Ca3YNi8 in R3m, No. 160
functional: r2SCAN
Drude plasma frequency: 3.15 eV
Fermi velocity vF (rms): 2.45 ×10⁵ m/s
λ × ρ0: 13.6 ×10⁻¹⁶ Ω m²
smallest principal plasma frequency: 3.14 eV
maximum plasma frequency: 3.15 eV
ρ0λ along the best axis: 13.4 ×10⁻¹⁶ Ω m²

C32H26O2 in P-1, No. 2
functional: r2SCAN+rVV10
electron band mass: 5.70 m₀